* monoclinic ScOF [P2$_1$/c, No. 14]: G₀W₀@r2SCAN minimum direct G0W0 band gap (r2SCAN starting point) 7.52 eV, ΔE$_g$ (direct minus fundamental, G0W0 from r²SCAN) 0.13 eV
* NiCu$_3$Al$_7$ intermetallic [R3m, No. 160]: DFT-r2SCAN density 4.43 g/cm3, signed distance to the hull of all other phases (positive above) 6 meV atom⁻¹, E$_{coh}$ 4.09 eV/atom, electronic DOS g(E$_F$) 0.26 per eV per atom
* YPd$_2$Si (yttrium palladium silicide) [Pnma, No. 62]: DFT-r2SCAN enthalpy of formation -1.0 eV/atom
* Ni$_2$Sb (nickel antimonide) [Pnma, No. 62]: DFT-r2SCAN magnetic moment 0.0 μB per atom
* As2TeS2 [P21/c]: r2SCAN+rVV10 atomic volume 26 A^3/atom
* PrPdCu$_4$ intermetallic [F$\bar{4}$3m, No. 216], H interstitial (H$_{i}$): DFT-r2SCAN (remark: 4f moments left out) single-atom hydrogen binding energy in the host 0.16 eV, volume change on inserting one H atom 3.3 Å3, change in total magnetic moment of the cell on adding one H atom 0.00 Bohr magnetons
* vacancy-ordered double perovskite Cs$_2$HfCl$_6$: r2SCAN+rVV10 density 4.00 g/cm3, signed distance to the hull of all other phases (positive above) -76 meV atom⁻¹, E$_{coh}$ 4.20 eV/atom; vs experiment: density = 3.9 g/cm³ (single crystal)
* SiO2: α-quartz with 1 C and 2 H added, in charge state +2, structure d03bcb: our DFT code (PBEsol) energy relative to the starting structure 0.19 eV
* RbMgBO$_3$ [P2$_1$3, No. 198]: DFT-r2SCAN enthalpy of formation -2.6 eV/atom
* SrAgGe (strontium silver germanide) [Pnma, No. 62], (1 0 1) slab: DFT-PBE surface energy 0.5 J/m2
* B(iPr)Cl2, 100 °C: B3LYP-D3(BJ) energy at the saddle point on the oxide surface 0.21 eV, reaction energy on oxide -0.64 eV
* β-NiGa (2 1 1) surface, nonmagnetic calculation: DFT-r2SCAN surface energy 1.4 J/m2
* Zr3Ti2Si3 [P63/mcm]: DFT-r2SCAN density 5.38 g/cm3, signed distance to the hull of all other phases (positive above) -3 meV atom⁻¹, E$_{coh}$ 5.95 eV/atom
* Sr$_2$CaTeO$_6$ [I4/m, No. 87]: DFT-r2SCAN density 5.24 g/cm3, signed distance to the hull of all other phases (positive above) 12 meV atom⁻¹, E$_{coh}$ 5.10 eV/atom
* c-BAs: DFT-HSE06 calculated bandgap 1.8 eV; vs experiment: band gap = 1.81 eV (cubic)
* SrCrO$_4$ (strontium chromium oxide) [I4$_1$/a, No. 88]: r2SCAN+rVV10 magnetic moment 0.0 μB per atom
* double perovskite Nd$_2$MgTiO$_6$ (1 1 2) surface: DFT-r2SCAN surface energy 1.3 J/m2
* zinc-blende BePo: DFT-HSE06 calculated bandgap 2.2 eV
* Hf$_2$HgC (hafnium mercury carbide) [P6$_3$/mmc, No. 194], (10$\bar{1}$2) slab: r2SCAN+rVV10 workfunction 3.7 eV
* Li$_2$Ac$_3$Rh$_7$ intermetallic [R$\bar{3}$m, No. 166], (0001) slab, alt. termination: DFT-r2SCAN workfunction 2.0 eV
* hole in rutile SnO$_2$ under strains of +1% and −2%: HSE with exact exchange tuned to Koopmans' condition for each design polaron binding energy 0.273 eV, activation energy for hopping 0.352 eV, photoionization energy of the trapped carrier 1.70 eV, energy left behind after the hole's departure 0.000 eV
* Ba$_2$InN (barium indium nitride) [C2/m, No. 12]: a learned potential, which relaxed it where DFT didn't volume after relaxation with a machine-learning potential only 31.24 A^3/atom, formation energy E$_f$ from a purely MLIP-based relaxation -0.438 eV/atom, E$_{hull}$ (ML potential only, no DFT relaxation) 106 meV atom⁻¹
* Ba–O pair defect (host: Ga$_{17}$In$_{19}$N$_{36}$, thickness: 20 nm): VASP (PBE+U) energy of the defect level above the VB edge 0.6001 eV, electron-capture barrier energy 0.180 eV
* AlVO4 [P-1]: DD-r2SCANH calculated bandgap 6.0 eV